First-principles data

transition-state theory on r2SCAN+rVV10 run on W(110) + (2×1)-O(3-fold hollow) at θ = 1/2, reaction BuSH → SBu* + H* (by S-H scission, on the surface's metal atoms; BuSH = butanethiol), 1.13 nm² cell, gas at 10 Pa (remark: this method missed its lab check on sticking probabilities) finished: log10 of the net rate per site in s⁻¹, ignoring competing reactions (150 °C) = 4.4, log10 of the net rate per site in s⁻¹, ignoring competing reactions (250 °C) = 4.4, log10 of the net rate per site in s⁻¹, ignoring competing reactions (350 °C) = 4.3, log10 of the net rate per site in s⁻¹, ignoring competing reactions (450 °C) = 4.3
transition-state theory on rev-vdW-DF2//r2SCAN+rVV10 run on bare Ru(0001) slab, reaction HfCl4 → HfCl3* + Cl* at a full inhibitor layer of benzenethiol (bound by PhSH → C6H5* + S* + ½ H2; 1.9 per nm²), less one molecule per cell,, 1.57 nm² cell, gas at 10 Pa (remark: not checked against measurements; the product can fall back, so it assumes a further step that takes 1 s; with estimated vibrations) finished: log10 of the net rate per site in s⁻¹, ignoring competing reactions (150 °C) = 1.8, log10 of the net rate per site in s⁻¹, ignoring competing reactions (250 °C) = 1.6, log10 of the net rate per site in s⁻¹, ignoring competing reactions (350 °C) = 1.4
transition-state theory on HSE06-D3(BJ)//r2SCAN+rVV10 run on W native oxide, modeled as a-WO3 with 4.1 OH/nm², reaction O-H* + Hf(NMe2)4 → O-Hf(NMe2)3* + HNMe2 (Hf(NMe2)4 = tetrakis(dimethylamido)hafnium) at a full inhibitor layer of bis(dimethylamino)dimethylsilane (bound by SiMe2(NMe2)2 + 2 H* → SiC4H13N* + C2H7N; 2.0 per nm²), less one molecule per cell,, 1.46 nm² cell, gas at 10 Pa (remark: not checked against measurements; from a constrained structure, not a true saddle; one patch of a glass that a learned potential made; the true top may be higher; with estimated vibrations) finished: log10 of the net rate per site in s⁻¹, ignoring competing reactions (150 °C) = -6.6, log10 of the net rate per site in s⁻¹, ignoring competing reactions (250 °C) = -6.4, log10 of the net rate per site in s⁻¹, ignoring competing reactions (350 °C) = -6.2
transition-state theory on optB88-vdW//r2SCAN+rVV10 run on amorphous SiO2 with 4.1 OH per nm², reaction O-[C5H15N2Si]* + Hf(NMe2)4 → O-Hf(NMe2)3* + [C5H15N2Si]NMe2 (Hf(NMe2)4 = tetrakis(dimethylamido)hafnium) at a full inhibitor layer of tris(dimethylamino)(methyl)silane (bound by SiMe(NMe2)3 + H* → SiC5H15N2* + C2H7N; 1.4 per nm²), less one molecule per cell,, 1.45 nm² cell, gas at 10 Pa (remark: not checked against measurements; one patch of a glass that a learned potential made; the slab has a lower form; with estimated vibrations) finished: log10 of the net rate per site in s⁻¹, ignoring competing reactions (150 °C) = -14.8, log10 of the net rate per site in s⁻¹, ignoring competing reactions (250 °C) = -11.1, log10 of the net rate per site in s⁻¹, ignoring competing reactions (350 °C) = -10.1
transition-state theory on HSE06-D3(BJ)//r2SCAN+rVV10 run on Si(100)-(2×1), with one H on each dimer atom, reaction Si-H* + Ru(dmbd)(CO)3 → Si-Ru(CO)3(dmbd·H)* (Ru(dmbd)(CO)3 = tricarbonyl(2,3-dimethylbutadiene)ruthenium), 1.18 nm² cell, gas at 10 Pa (remark: r2SCAN+rVV10 missed its lab check on sticking probabilities; the product can fall back, so it assumes a further step that takes 1 s; the saddle may be that of another motion) finished: log10 of the net rate per site in s⁻¹, ignoring competing reactions (150 °C) = -11.2, log10 of the net rate per site in s⁻¹, ignoring competing reactions (250 °C) = -9.9, log10 of the net rate per site in s⁻¹, ignoring competing reactions (350 °C) = -10.4, log10 of the net rate per site in s⁻¹, ignoring competing reactions (450 °C) = -10.8
transition-state theory on optB88-vdW//r2SCAN+rVV10 run on bare Mo(110) slab, reaction [CH3O3S]* + Mo(CO)6 → [CH3O3S]Mo(CO)5* + CO at a full inhibitor layer of methanesulfonic acid (bound by MeSO3H → CH3SO3* + ½ H2; 5.9 per nm²), less one molecule per cell,, 1.54 nm² cell, gas at 10 Pa (remark: not checked against measurements; the reference layer relaxed to a lower form; with estimated vibrations) finished: log10 of the net rate per site in s⁻¹, ignoring competing reactions (150 °C) = -9.1, log10 of the net rate per site in s⁻¹, ignoring competing reactions (250 °C) = -8.1, log10 of the net rate per site in s⁻¹, ignoring competing reactions (350 °C) = -7.3
transition-state theory on rev-vdW-DF2//r2SCAN+rVV10 run on clean (100)-oriented TiN surface, reaction [C5H7O2]* + Zr(NMe2)4 → NMe2* + [C5H7O2]Zr(NMe2)3* (Zr(NMe2)4 = tetrakis(dimethylamido)zirconium) at a full inhibitor layer of acetylacetone (enol) (bound by Hacac → C5H7O2* + ½ H2; 3.4 per nm²), 1.78 nm² cell, gas at 10 Pa (remark: not checked against measurements; from a constrained structure, not a true saddle; its electronic state is in doubt; the final products' energy is unknown; with estimated vibrations) finished: log10 of the net rate per site in s⁻¹, ignoring competing reactions (150 °C) = -51.1, log10 of the net rate per site in s⁻¹, ignoring competing reactions (250 °C) = -42.8, log10 of the net rate per site in s⁻¹, ignoring competing reactions (350 °C) = -37.1
transition-state theory on rev-vdW-DF2//r2SCAN+rVV10 run on amorphous Al2O3 with 7.2 OH/nm², reaction O-H* + MoCp2H2 → O-MoH2(C5H5)* + CpH (MoCp2H2 = bis(cyclopentadienyl)dihydridomolybdenum) at a full inhibitor layer of acetylacetone (enol) (bound by Hacac + OH* → C5H7O2* + H2O; 3.6 per nm²), 1.11 nm² cell, gas at 10 Pa (remark: not checked against measurements; from a constrained structure, not a true saddle; one patch of a glass that a learned potential made; the final products' energy is unknown; the slab has a lower form; with estimated vibrations) finished: log10 of the net rate per site in s⁻¹, ignoring competing reactions (150 °C) = -53.1, log10 of the net rate per site in s⁻¹, ignoring competing reactions (250 °C) = -43.1, log10 of the net rate per site in s⁻¹, ignoring competing reactions (350 °C) = -36.3
transition-state theory on r2SCAN+rVV10 run on bare Cu(100) slab, reaction BuSH → SH* + C4H9* (BuSH = butanethiol), 1.01 nm² cell, gas at 10 Pa (remark: this method missed its lab check on sticking probabilities; the product can fall back, so it assumes a further step that takes 1 s; with estimated vibrations) finished: log10 of the net rate per site in s⁻¹, ignoring competing reactions (150 °C) = 3.4, log10 of the net rate per site in s⁻¹, ignoring competing reactions (250 °C) = 3.5, log10 of the net rate per site in s⁻¹, ignoring competing reactions (350 °C) = 1.3, log10 of the net rate per site in s⁻¹, ignoring competing reactions (450 °C) = -0.7
transition-state theory on HSE06-D3(BJ)//r2SCAN+rVV10 run on amorphous Si3N4 with 4.3 NH2 and 4.3 NH per nm², reaction Ru(chd)(CO)3 → Ru(chd)(CO)2* + CO (Ru(chd)(CO)3 = tricarbonyl(1,3-cyclohexadiene)ruthenium), 1.16 nm² cell, gas at 10 Pa (remark: r2SCAN+rVV10 missed its lab check on sticking probabilities; its edge-sharing tetrahedra may be unusually reactive; one patch of a glass that a learned potential made; the slab has a lower form) finished: log10 of the net rate per site in s⁻¹, ignoring competing reactions (150 °C) = -11.0, log10 of the net rate per site in s⁻¹, ignoring competing reactions (250 °C) = -9.0, log10 of the net rate per site in s⁻¹, ignoring competing reactions (350 °C) = -7.7, log10 of the net rate per site in s⁻¹, ignoring competing reactions (450 °C) = -6.7
transition-state theory on rev-vdW-DF2//r2SCAN+rVV10 run on amorphous HfO2 with 6.7 OH/nm², reaction HfCl4 → HfCl3* + Cl* at a full inhibitor layer of butylamine (bound by BuNH2 + OH* → C4H10N* + H2O; 4.2 per nm²), 1.19 nm² cell, gas at 10 Pa (remark: not checked against measurements; from a constrained structure, not a true saddle; one patch of a glass that a learned potential made; other bonds change too; the product can fall back, so it assumes a further step that takes 1 s; with estimated vibrations) finished: log10 of the net rate per site in s⁻¹, ignoring competing reactions (150 °C) = 4.2, log10 of the net rate per site in s⁻¹, ignoring competing reactions (250 °C) = 2.9, log10 of the net rate per site in s⁻¹, ignoring competing reactions (350 °C) = 0.3
transition-state theory on rev-vdW-DF2//r2SCAN+rVV10 run on hydroxylated m-ZrO2(-111) with 4.5 bridging OH/nm², reaction O-H* + Hf(NMe2)4 → O-Hf(NMe2)3* + HNMe2 (Hf(NMe2)4 = tetrakis(dimethylamido)hafnium) at a full inhibitor layer of ethanol (bound by EtOH + OH* → C2H5O* + H2O; 4.5 per nm²), less one molecule per cell,, 1.33 nm² cell, gas at 10 Pa (remark: not checked against measurements; with estimated vibrations) finished: log10 of the net rate per site in s⁻¹, ignoring competing reactions (150 °C) = 1.9, log10 of the net rate per site in s⁻¹, ignoring competing reactions (250 °C) = 0.4, log10 of the net rate per site in s⁻¹, ignoring competing reactions (350 °C) = -0.6